Simulation summary

Ru3Nb2Ge2 (R3m, #160)
functional: r2SCAN + SOC
remark: The undoped crystal's own electrons and holes change the coefficient by 10 μV/K or more up to 10¹⁸ per cm³ at 300 K, up to 10¹⁹ at 600 K and up to 10²⁰ at 900 K, and the second set's often at heavier doping and lower temperature too. Those values, of which some even have their sign reversed, hang on the gap, and on giving electrons and holes the same relaxation time. HSE06 gives these bands a gap of 0.69 eV
intrinsic Saa(300 K): -56 uV/K
intrinsic Saa(600 K): -32 uV/K
intrinsic Saa(900 K): -17 uV/K
Seebeck coefficient Sc of the undoped material at 300 K: -483 uV/K
Seebeck coefficient Sc of the undoped material at 600 K: -268 uV/K
Seebeck coefficient Sc of the undoped material at 900 K: -193 uV/K

Sc2YN3 (P-3m1, #164)
functional: HSE06 + SOC
intrinsic Saa(600 K): -279 uV/K
intrinsic Saa(900 K): -188 uV/K
Seebeck coefficient Sc of the undoped material at 600 K: -298 uV/K
Seebeck coefficient Sc of the undoped material at 900 K: -212 uV/K